First-principles data

DFT-r2SCAN predicts that the nearest metal to an H on metal at an O vacancy holding one H (charge -1; with two electrons trapped on metals) in amorphous InGaZnO4 cooled from the melt at 270 K/ps (remark: such values missed their lab check; a learned potential made the glass; most sites may ionize in a larger cell; some sites aren't minima in HSE06; some sites include a lasting rearrangement of the glass; most sites are probably less stable than at charge +1) has a ⁷¹Ga nuclear quadrupole coupling constant C_Q (mean absolute value, 13 sites with Ga in that position) of 21.9 MHz, a ⁷¹Ga nuclear quadrupole coupling constant C_Q (smallest absolute value, 13 sites with Ga in that position) of 7.7 MHz, a largest absolute ⁷¹Ga NQCC (C_Q) across 13 sites where that atom is Ga of 39.0 MHz, a SD (1σ) of absolute ⁷¹Ga C_Q values (13 Ga sites) of 7.9 MHz, a size of the quadrupole coupling C_Q of ⁷¹Ga (mean over the 9 sites where it's bonded to 3 O and 1 H) of 23.7 MHz and a size of the quadrupole coupling C_Q of ⁷¹Ga (mean over the 3 sites where it's bonded to 4 O and 1 H) of 17.9 MHz. LAK on r2SCAN geometries gives a metal with a share of the trapped electrons at interstitial H (charge -1; with two electrons trapped on metals) in amorphous Ga2O3 (remark: such values missed their lab check; a learned potential made the glass; most sites include a lasting rearrangement of the glass; most sites are probably less stable than at charge +1) a ⁷¹Ga nuclear quadrupole coupling constant C_Q (mean absolute value, 29 sites with Ga in that position) of 27.7 MHz, a ⁷¹Ga nuclear quadrupole coupling constant C_Q (smallest absolute value, 29 sites with Ga in that position) of 13.2 MHz, a largest absolute ⁷¹Ga NQCC (C_Q) across 29 sites where that atom is Ga of 47.6 MHz, a SD (1σ) of absolute ⁷¹Ga C_Q values (29 Ga sites) of 7.7 MHz, a size of the quadrupole coupling C_Q of ⁷¹Ga (mean over the 20 sites where it's bonded to 3 O) of 28.3 MHz and a size of the quadrupole coupling C_Q of ⁷¹Ga (mean over the 8 sites where it's bonded to 4 O) of 23.8 MHz.